Simulation summary

Formula	Space group	System	Theory	Remark	Result
Be2AlNi3	P-3m1	-	DFT-PBE	-	polycrystalline P-wave velocity 6.222 km/s; polycrystalline shear wave velocity 2.846 km/s; θD from the mean sound velocity 441.7 K
ZnSiN2	R3m	(11-20) surface, 4.6 Å film	DFT-PBEsol	-	electron affinity 4.54 eV
ZrN (zirconium mononitride)	P63/mmc, hexagonal	(10-10) face, thickness t = 5.5 Å	MACE-MPA-0 (machine-learned potential)	-	surface energy γ 1.99 J m-2
FeRbCl3	P63/mmc, hexagonal	(10-10) face, thickness t = 12.2 Å	DFT-PBEsol	-	net spin moment 0.80 μ_B/atom
beta-silver(I) telluride	-	(001) face, thickness t = 11.4 Å	PET-OMat-S+D3(BJ) (machine-learned potential)	-	surface energy γ 0.74 J m-2
AlGa2P2As	P3m1, trigonal	-	DFT-r2SCAN	-	volume per atom 21.1 Å^3/atom
ordered W0.75Mo0.25Se1.5Te0.5	Pmm2, orthorhombic	iodine-for-tellurium substitution, 1 out of 4	DFT-r2SCAN	doubtful: it includes the strain energy of another functional's geometry	substitution energy 1.26 eV
Ga2AlPAs2	P1, triclinic	-	PET-MAD-S 1.6 (machine-learned potential)	-	modulus of rigidity (Hill average) 42.50 GPa; Hill-averaged Young's modulus 106.0 GPa; Γ-point frequency of the computational cell's topmost phonon branch 411.2 cm⁻¹; alloy formation enthalpy from the P3m1 parent compounds Ga3PAs2 and Al3PAs2 1.833 meV per atom; Poisson's ratio (Hill) 0.248; estimated Vickers hardness (empirical correlation) 6.418 GPa
HgCd2Be2Te5	R3m, rhombohedral	(11-20) face, thickness t = 6.4 Å	PBE+D3(BJ)	-	IP 5.16 eV
WMo	P4/mmm	-	DFT-PBE	-	DOS within ~0.2 eV of EF 0.545 states/eV per atom
LaAg2	Fd-3m	-	DFT-PBEsol	doubtful	DOS within ~0.4 eV of EF 1.000 states/eV per atom
Zn4Cd2S3Te3	Cm, monoclinic	neutral tellurium vacancy (site 1 of 3), periodic cell with 36 atoms	DFT-r2SCAN	-	average outward displacement of the defect's nearest neighbors -0.079 Å; largest host-atom relaxation distance 1.183 Å
ordered W0.5Mo0.5S1.75Se0.25	Cm, monoclinic	neutral tungsten vacancy (next to 4 S and 2 Se), periodic cell with 24 atoms	PBE+D3(BJ)	-	average outward displacement of the defect's nearest neighbors -0.010 Å; largest host-atom relaxation distance 0.463 Å
CoTe2 (cobalt ditelluride)	Pnnm, orthorhombic	(010) face, thickness t = 18.6 Å	DFT-r2SCAN	-	DOS within ~0.2 eV of EF 0.556 states/eV per atom
Al4Ni	I4/m, tetragonal	(110) face, thickness t = 8.6 Å	DFT-PBEsol	-	work function φ 4.40 eV
ordered Hf0.25Zr0.75O2	I-42m, tetragonal	neutral antisite hafnium on the zirconium sublattice (site 2 of 2), 24-atom cell, chemical potentials of the pure elements	MS2	doubtful: it includes the strain energy of another functional's geometry	ΔEf -0.13 eV